First-principles data

With r2SCAN+rVV10, we obtain for RbScF4 (Cmcm) a bulk modulus B_0 of 46 GPa.

Calculations on Cs2VAl2As4 (P42/mcm) with r2SCAN+rVV10 yield a bulk modulus B_0 of 33 GPa.

Calculations on VCrB2 (Amm2) with DFT (r2SCAN) yield a bulk modulus B_0 of 303 GPa.

Calculations on V5NiGa2 (P-4m2) with DFT (r2SCAN) yield a bulk modulus B_0 of 187 GPa.

Calculations on Ta3Nd2LaO12 (Cmc2_1) with r2SCAN+rVV10 yield a bulk modulus B_0 of 142 GPa.

Calculations on Be4RbSb3 (R-3m) with DFT (r2SCAN) yield a bulk modulus B_0 of 44 GPa.

With DFT (r2SCAN), we obtain for double perovskite Ba2ScTaO6 (Fm-3m) a bulk modulus B_0 of 163 GPa.

With r2SCAN+rVV10, we obtain for MoCuRbS4 (I-4) a bulk modulus B_0 of 24 GPa.

With DFT (r2SCAN), we obtain for CrMgB4 (P6/mmm) (non-spin-polarized) a bulk modulus B_0 of 205 GPa.

Calculations on Be3Ni5 (P4/mmm) with DFT (r2SCAN) yield a bulk modulus B_0 of 207 GPa.

With DFT (r2SCAN), we obtain for TcOs (P-6m2) a bulk modulus B_0 of 379 GPa.

With DFT (PBE), we obtain for Nb2La3N6 (I4/mmm) a bulk modulus B_0 of 155 GPa.